CdS3SeZn3 (Cm) (in the MgZn3S3Se lattice) was studied in DFT (PBEsol), where its θD from elastic constants equals 280.6 K.

Within HSE06 hybrid DFT, stillwellite-type BO5PPb ((10-10) biaxial strain, ε = +2.4%) is found to have a theoretical minimum direct energy gap of 5.927 eV and a median photon energy of the optical transitions of 11.61 eV.

CuAl2-type FeGe2 was studied in DFT (PBEsol), where its V/N equals 14 A^3/atom.

Pt3SnTe8 (P2/m) ((010) biaxial strain, ε = -3%) was studied in r2SCAN meta-GGA, where its unit-cell edge length a equals 6.837 Å, its b equals 4.132 Å, its lattice parameter c equals 11.32 Å, its calculated density equals 8.954 g/cm³, its average nearest-neighbor distance equals 2.708 Å and its shortest Sn–neighbor distance in the first coordination shell equals 2.863 Å.

Within DSH, GeO4Zr (P4/nbm) ((001) biaxial strain, ε = +2%) is found to have a theoretical bandgap energy of 6.2 eV.

Within MS-B86bl, AsHf6Sn2 (P-62m) (remark: doubtful: it includes the strain energy of another functional's geometry) is found to have a formation energy from the elements of -0.6 eV per atom.

In2Sn7 (P-31m) was studied in MACE-MPA-0 (machine-learned potential) (remark: without LO-TO splitting), where its highest-frequency Γ mode without LO–TO splitting equals 88 cm-1.

ordered Cd0.8Zn0.2O (R3m) (pressure: 8 GPa) was studied in PET-OMat-S (machine-learned potential), where its V/N equals 15 A^3/atom.

1T-HfSe2 (P-3m1) was studied in optB88-vdW, where its min. optical phonon freq. at Γ (imag. as negative) equals 91.25 cm-1.

Within r2SCAN meta-GGA, AgAlY (P-62m) is found to have a density of electronic states g(E) within roughly 0.2 eV on either side of the Fermi level of 0.569 states/eV per atom and a relative total energy (Imm2 phase taken as zero) of 25.24 meV atom⁻¹.

MoPd7 (I4/mmm) (-2.25% biaxial strain in the (100) plane, other dimensions held) was studied in GFN1-xTB (tight binding), where its total energy per atom referenced to zero strain equals 16.15 meV atom⁻¹ and its avg. in-plane stress (+ = tension) equals -7.885 GPa.

Within EAM (force field), Cu7W6 (R-3m) (uniaxial strain ε = +2% along [1-100]) is found to have a total energy per atom referenced to zero strain of 4.520 meV atom⁻¹ and a σ (uniaxial, tension positive) of 5.250 GPa.

CdCoCsH6 (P312) (pressure: 3 GPa) was studied in DD-r2SCANH (remark: doubtful: the k-points may have missed a band edge, or a crossing of bands), where its theoretical bandgap energy equals 4.3 eV.

Ag2LiNiO3 (P1) was studied in PBE+U, where its formation energy from the elements equals -0.8 eV per atom.

Hf3Ru4Zn (R-3m) (+2% biaxial strain in the (0001) plane) was studied in r2SCAN meta-GGA, where its density of electronic states g(E) within roughly 0.2 eV on either side of the Fermi level equals 0.444 states/eV per atom, its total energy per atom referenced to zero strain equals 13.37 meV atom⁻¹ and its avg. in-plane stress (+ = tension) equals 6.604 GPa.

In2La2Lu2O (I4/mmm) was studied in MACE-MPA-0 (machine-learned potential), where its polycrystalline shear modulus in the Voigt-Reuss-Hill approximation equals 28.98 GPa, its VRH-averaged elastic modulus E equals 74.53 GPa, its C11 equals 94.39 GPa, its C12 equals 51.37 GPa, its C13 equals 34.91 GPa and its C33 equals 92.36 GPa.